Computed values

| formula | space group | method | result |
|---|---|---|---|
| Rb<sub>6</sub>BaCl<sub>8</sub> (rubidium barium chloride) | No. 225 | r2SCAN+rVV10 shifted to the HSE06 gap | n(0) 1.53; optical permittivity ε<sub>opt</sub> 2.35; RI at 589 nm 1.55; Abbe number (ν<sub>d</sub>) 49; direct optical absorption onset E<sub>onset</sub> at 1 μm⁻¹ 6.47 eV; calculated energy difference ΔE (absorption onset minus band gap) 0.01 eV |
| Ba<sub>2</sub>RhAgGa intermetallic | No. 129 | r2SCAN | Fermi-level density of states 0.51 per eV per atom |
| gold(III) fluoride | No. 178 | r2SCAN+rVV10 | hydrostatic pressure coefficient of the energy gap -76.6 meV/GPa; calculated band gap volume deformation potential 2.20 eV; calculated logarithmic volume derivative of the minimum direct bandgap 1.70 eV; incompressibility K 28.7 GPa |
| Li<sub>2</sub>CaZrF<sub>8</sub> (lithium calcium zirconium fluoride) | No. 82 | r2SCAN | formation energy per atom -3.85 eV per atom |
| TlCrBr<sub>3</sub> (thallium chromium bromide) | No. 221 | r2SCAN+U+rVV10 | magnetic moment per atom 0.80 Bohr magnetons per atom |
| VOCl<sub>3</sub> | No. 62 | r2SCAN+rVV10 | formation energy per atom -1.69 eV per atom |
| YSe<sub>3</sub>O<sub>9</sub> | No. 9 | r2SCAN | m<sub>e</sub>* (DOS) 10 m_e; N<sub>C</sub> (300 K) 8.2e+20 cm^-3; separation between the lowest conduction band and the next one of the same spin 0.00 eV; separation between the spin-up and spin-down conduction band minima 3.19 eV; hole mass 13 m_e; effective hole mass for density of states calculations 7.6 m_e |
| PdCr2O6 | Pnnm | r2SCAN+U shifted to the HSE06 gap | n(0) 2.91; optical permittivity ε<sub>opt</sub> 8.46; RI at 589 nm 3.61; long-wavelength Δn 0.079; optical birefringence at 589 nm 0.593; direct optical absorption onset E<sub>onset</sub> at 1 μm⁻¹ 2.15 eV |
| La<sub>4</sub>AsSe<sub>3</sub> | No. 221 | r2SCAN+rVV10 | centre of gravity of the occupied As 4p states with respect to the Fermi energy -2.74 eV; Se 4p electron count per atom (filled states) 4.4; centre of gravity of the occupied Se 4p states with respect to the Fermi energy -4.42 eV |
| La<sub>3</sub>B<sub>2</sub>N<sub>3</sub> | No. 10 | r2SCAN | reflectance at 450 nm 27 %; reflectance at 550 nm 33 %; reflectance at 633 nm 34 %; reflectance at 650 nm 35 % |
| Mg4RhGa | C2/c | r2SCAN | average atomic basin volume of magnesium from Bader analysis 8.6 Å3; average atomic basin volume of rhodium from Bader analysis 38.8 Å3; average atomic basin volume of gallium from Bader analysis 47.1 Å3 |
| Sc<sub>4</sub>Ni<sub>2</sub>PtCu intermetallic | No. 166 | r2SCAN | EFG V<sub>zz</sub> (Ni) -0.25 ×10²¹ V/m²; Ni quadrupolar asymmetry parameter η<sub>Q</sub> 0.00; Ni quadrupolar coupling magnitude 0.976 MHz; highest Ni NQR frequency 0.488 MHz; EFG V<sub>zz</sub> (Cu) 0.43 ×10²¹ V/m²; Cu quadrupolar asymmetry parameter η<sub>Q</sub> 0.00 |
| Mn<sub>3</sub>Ni intermetallic | No. 225 | r2SCAN | ε″ (interband, 3 eV) 20; ε″ (interband, 5 eV) 7.0 |
| Y<sub>3</sub>Cu<sub>5</sub>Al<sub>6</sub> intermetallic | No. 59 | r2SCAN | Fermi-level density of states 0.36 per eV per atom |
| potassium superoxide | No. 71 | r2SCAN | smallest oxygen–oxygen separation d<sub>min</sub> 1.33 angstrom; NN K–O separation 2.69 angstrom |
| Y<sub>2</sub>Ir<sub>3</sub>Al<sub>5</sub> intermetallic | No. 36 | r2SCAN | Fermi-level density of states g(E<sub>F</sub>) in the presence of SOC 0.48 per eV per atom; cohesive energy E<sub>c</sub> including the spin-orbit interaction 5.41 eV per atom |
| CrFeNi3 | C2/m | r2SCAN | plasma energy 2.46 eV; v<sub>F</sub>,rms 1.76 ×10⁵ m/s; resistivity–mean free path product (ρλ) 16.8 ×10⁻¹⁶ Ω m²; smallest intraband plasma frequency 1.46 eV; Drude plasma energy (maximum over directions) 2.87 eV; ρλ product along the best axis 12.1 ×10⁻¹⁶ Ω m² |
| Na<sub>3</sub>Ca<sub>2</sub>TaSe<sub>6</sub> (sodium calcium tantalum selenide) | No. 12 | r2SCAN+rVV10 | electron effective mass along a direction 4° from [100] 0.87 m_e; electron mass parallel to the b-axis 0.99 m_e; electron effective mass at 4° from the normal to the ab plane 1.2 m_e |
| CuSb (copper antimonide) | No. 194 | r2SCAN | Sb quadrupolar coupling magnitude 101 MHz; highest Sb NQR frequency 30.2 MHz |
| Hf2Fe2In | Cmmm | r2SCAN | bandgap calculated with spin–orbit coupling (SOC) 0.00 eV |
| AuHfN (gold hafnium nitride) | No. 59 | HSE06 | bandgap calculated with spin–orbit coupling (SOC) 0.00 eV |
| La4Bi2Te | I-42d | r2SCAN+rVV10 | shear modulus G 28.1 GPa; Young's modulus E 72.3 GPa; Poisson's ratio σ 0.29; mass density 7.88 g/cm3; incompressibility K 56.9 GPa; elastic anisotropy index Aᵁ 0.44 |
| FeAg<sub>2</sub>GeS<sub>4</sub> | No. 82 | r2SCAN | calculated lowest direct bandgap 0.75 eV |
| Hf<sub>3</sub>Al intermetallic | No. 194 | r2SCAN | optical absorption per unit volume of a small spherical particle in water between 400 and 700 nm 13 μm²/μm³; optical absorption per unit volume of a small spherical particle in water between 700 and 1350 nm 4.3 μm²/μm³ |